Cl-Si(100) surface (2×1, 1 Cl on each dimer atom), etch step (*Si)2(*SiCl)SiCl + H2O(g) + H2O(g) → (*Si)2(*SiCl)Si(OH) + HCl(g) + H2O(g) (H2O replacing Cl, with a second H2O as the proton's relay), 1.18 nm² slab model by HSE06-D3(BJ)//r2SCAN+rVV10 (remark: its k-points omit Γ, so the gap may be too wide) -> computed electronic gap of the starting thin slab model, counting surface states 1.95 eV, energy of the highest occupied state of the initial slab, referenced to vacuum -6.55 eV, vacuum-aligned LUMO level of the starting slab -4.60 eV, computed electronic band gap of the thin slab model at the end of the step, including surface states, with any evolved gas removed 1.95 eV, vacuum-referenced energy of the slab's highest occupied state after reaction and desorption of any volatile product -6.42 eV, E_LUMO − E_vac of the slab (after the step, any gaseous product desorbed) -4.47 eV